crystal & space group & case & theory & result \\
\hline
BiKO$_{6}$Ru$_{2}$ & #44 & -4.5% uniaxial deformation along [001], cell otherwise fixed & vdW-DF-C09 & mean density of states in a window of roughly ±0.2 eV centred on E$_{F}$ 0.609 states/eV per atom; spin polarization near E$_{F}$ -10.60 %; largest atomic spin magnetic moment 0.977 Bohr magnetons \\
ordered W$_{0.5}$Mo$_{0.5}$S$_{3}$ & #123 & - & PET-MAD-S 1.6 (machine-learned potential) & lowest zone-center optical phonon frequency (negative if imaginary) -31.39 cm⁻¹ \\
InN$_{2}$Y & #129 & (001) biaxial strain, ε = +1.5% & r2SCAN & V/N 14 Å³/atom \\
BiSb3SeTe5 & Cm & - & PBE+D3(BJ) & a-axis length 15.13 Å; lattice parameter b 4.215 Å; cell parameter along the c axis 9.601 Å; mass per unit volume 7.026 g/cm^3; mean distance to the closest neighbouring atom 2.870 Å; interaxial angle β in the conventional cell 94.68 ° \\